First-principles data

Q: What does r2SCAN+rVV10 give for Cs2SiCl2F4 in I4/mmm (remark: doubtful: it includes the strain energy of another functional's geometry)?
A: The energy of formation is -2.93 eV per atom.

Task: estimate the DFT (PBE) result for ordered In0.2Ga0.8P in I-4, No. 82 (remark: doubtful: it includes the strain energy of another functional's geometry).
Answer: energy of formation -0.36 eV per atom

Q: What does DFT (PBEsol) give for LiMgF3 in Cmcm?
A: The energy of formation is -3.25 eV per atom.

Task: estimate the RPBE result for Hf3Co3Ge2Si in P-6, No. 174 (remark: doubtful: it includes the strain energy of another functional's geometry).
Answer: energy of formation -0.62 eV per atom

Q: What does DFT (PBEsol) give for IrCo2Ni in P3m1, No. 156 (remark: doubtful)?
A: The energy of formation is 0.08 eV per atom.

Q: What does PET-OMAD-S (machine-learned potential) give for Ga2TeS2 in P1, No. 1?
A: The energy of formation is -0.52 eV per atom.

Q: What does rev-vdW-DF2 give for ordered Si0.5Ge0.5 in Pnma, No. 62 (remark: doubtful: it includes the strain energy of another functional's geometry)?
A: The energy of formation is 0.03 eV per atom.

Q: What does DFT (PBE) give for ordered Mg0.75Zn0.25S in P-43m, No. 215?
A: The energy of formation is -1.26 eV per atom.

Q: What does vdW-DF-cx give for spinel Cu2GeO4 in I4_1/amd, No. 141?
A: The energy of formation is -0.96 eV per atom.

Task: estimate the SevenNet-l3i5 (machine-learned potential) result for ordered Al0.5In1.5O3 in R3, No. 146.
Answer: energy of formation -1.88 eV per atom

Task: estimate the DFT (PBEsol) result for CdZnSSe in P3m1, No. 156 (remark: doubtful: it includes the strain energy of another functional's geometry).
Answer: energy of formation -0.60 eV per atom

Task: estimate the r2SCAN meta-GGA result for Cd3Hg3Be2Zn4S12 in Cm, No. 8.
Answer: energy of formation -0.70 eV per atom

Q: What does vdW-DF-C09 give for a sheet of HfPt2SSe5 in Cm, No. 8 (1 layer) (remark: doubtful: it includes the strain energy of another functional's geometry)?
A: The energy of formation is -0.59 eV per atom.

Q: What does revPBE give for ScAl2Ru3 in P-3m1 (remark: doubtful: it includes the strain energy of another functional's geometry)?
A: The energy of formation is -0.59 eV per atom.

Q: What does PET-OMAD-S (machine-learned potential) give for ordered Sn0.1Si0.4Ge0.5 in Cm, No. 8?
A: The energy of formation is 0.04 eV per atom.

Task: estimate the DFT (PBE) result for Cu3NbSeS3 in R3m, No. 160.
Answer: energy of formation -0.60 eV per atom

Q: What does DFT (PBE) give for CaPt5 in P6/mmm, No. 191 (remark: doubtful: it includes the strain energy of another functional's geometry)?
A: The energy of formation is -0.52 eV per atom.

Q: What does DFT (PBE) give for ordered Zn0.125Cd0.875Te in P3m1, No. 156 (remark: doubtful: it includes the strain energy of another functional's geometry)?
A: The energy of formation is -0.37 eV per atom.

Q: What does PET-OMat-S (machine-learned potential) give for InGaNSb in P3m1, No. 156?
A: The energy of formation is 0.12 eV per atom.

Q: What does DFT (PBE) give for TiMoSeTe3 in P3m1 (remark: doubtful: it includes the strain energy of another functional's geometry)?
A: The energy of formation is -0.54 eV per atom.

Task: estimate the r2SCAN meta-GGA result for ferroelectric orthorhombic ZrO2 (remark: doubtful: it includes the strain energy of another functional's geometry).
Answer: energy of formation -3.78 eV per atom
When ZrO2 (phase not stated) is measured, the formation enthalpy is -1086 kJ/mol (298 K, nonstoichiometric compound).

Task: estimate the MACE-MPA-0 (machine-learned potential) result for KO3Cl phase II in R3m (remark: doubtful: it relaxed to a cell whose proportions differ from the given one's by over 8%).
Answer: energy of formation -0.93 eV per atom
Experimentally, KO3Cl (P21/m) has a formation enthalpy of -382 kJ/mol (298 K).

Task: estimate the PBE+D3(BJ) result for Ti3F6Br5Cl in C2.
Answer: energy of formation -2.35 eV per atom

Q: What does DFT (PBEsol) give for Pb9Cd3Se4S2Te6 in C2/m?
A: The energy of formation is -0.42 eV per atom.

Q: What does rev-vdW-DF2 give for MnOF in Pnma, No. 62?
A: The energy of formation is -2.05 eV per atom.

Task: estimate the PET-OMat-S (machine-learned potential) result for Mo3Al3SiGe2 in C2, No. 5.
Answer: energy of formation -0.31 eV per atom

Q: What does PET-MAD-S 1.6+D3(BJ) (machine-learned potential) give for a sheet of MgZnBr4 in P2/m (1 layer)?
A: The energy of formation is -1.48 eV per atom.

Task: estimate the r2SCAN+SOC result for Hf3CN2 in Immm (remark: doubtful: it includes the strain energy of another functional's geometry).
Answer: energy of formation -1.70 eV per atom

Q: What does DFT-LDA give for WMoS2Te2 in Cm, No. 8 (remark: doubtful: it includes the strain energy of another functional's geometry)?
A: The energy of formation is -0.57 eV per atom.

Task: estimate the DFT-LDA result for a sheet of Sn2S2SeTe in Cm, No. 8 (1 layer).
Answer: energy of formation -0.24 eV per atom

Task: estimate the DFT (PBEsol) result for MgGeAs2 in Pna2_1, No. 33.
Answer: energy of formation -0.23 eV per atom

Q: What does DFT-LDA give for AlBN2 in R3m (remark: doubtful: it includes the strain energy of another functional's geometry)?
A: The energy of formation is -1.50 eV per atom.